Simulation summary

N2WZn (P6_3mc); PET-OMat-S (machine-learned potential); E_f: -0.4 eV atom⁻¹
Br2Cl2MnRb2 (I4/mmm), (1,1) superlattice; r²SCAN (remark: not the ground state); B0: 22 GPa
Sr2CoGe (R3m); GGA-PBEsol; near-Fermi-level density of states (DOS, window half-width ≈ 0.4 eV): 1.025 states/eV per atom
Pt2SnGeO2 (Pc), 1 + 1 superlattice; GGA-PBEsol; E_f: -0.8 eV atom⁻¹
A15 Mo3Ge (Pm-3n); WC; near-Fermi-level density of states (DOS, window half-width ≈ 0.4 eV): 0.517 states/eV per atom
AuPd2Zn (P4/mmm); r²SCAN; E_f: -0.4 eV atom⁻¹
CaLaSeTe (P4mm), (4,4) superlattice; r2SCAN+SOC; near-Fermi-level density of states (DOS, window half-width ≈ 0.4 eV): 0.402 states/eV per atom
GeS2 (germanium(IV) sulfide) (I-42d); rSCAN; E_f: -0.4 eV atom⁻¹ [measured: GeS2 (phase not stated): formation enthalpy = -125.4 kJ/mol, or -0.4332 eV/atom (298 K)]
scheelite-type calcium tungsten oxide; r²SCAN; lattice parameter along the a axis: 5.258 angstrom; unit-cell parameter c: 11.36 angstrom; mass per unit volume: 6.088 g/cm^3; avg. NN distance rNN: 1.906 angstrom; mean W–neighbor distance (4 nearest neighbors): 1.799 angstrom [measured: a = 5.242, c = 11.372 Å (scheelite, 298 K, X-ray diffraction), density = 6.06 g/cm³ (scheelite, 298 K)]
Sb2As5P5 (Pm), 1 + 1 superlattice; HSE; computed bandgap energy: 0.0 eV
LaNi2Pb (Pmma); r²SCAN; mean atomic volume: 20 A^3/atom
Cu4Ge2S3Se3 (Pmm2), (2,2) superlattice; vdW-DF (remark: doubtful: it includes the strain energy of another functional's geometry); E_f: -0.3 eV atom⁻¹